DFT results

Compound & Case & Method & Remark & ⁷¹Ga NMR quadrupolar coupling parameter C_Q [MHz] & Electric-field-gradient (EFG) asymmetry η \\
\hline
low-density amorphous InGaZnO$_4$ (5.53 g/cm³) & Ga atom (bonded to 4 O; 3.05 Å from the defect) at an O vacancy holding one H (charge +1; as H on metal; the missing O was bonded to 1 Ga and 2 Zn; nearest metals Ga at 1.7 Å, Zn at 2.0 Å, Ga at 3.0 Å, Zn at 3.1 Å and Ga at 3.7 Å) & DFT-r2SCAN & such values missed their lab check; a learned potential made the glass & 11.9 & 0.70 \\